DFT results

With ωB97M-V//ωB97X-D3(BJ), we obtain for the gas-phase dissociation SiH2(iBu)⁻ → SiH(iBu) + H⁻ (remark: not checked against measurements) a dissociation energy at 0 K of 3.29 eV.
With ωB97M-V//ωB97X-D3(BJ), we obtain for the gas-phase dissociation InCl3(OMe2)⁺ → InCl3⁺ + Me2O (remark: not checked against measurements) a dissociation energy at 0 K of 1.94 eV.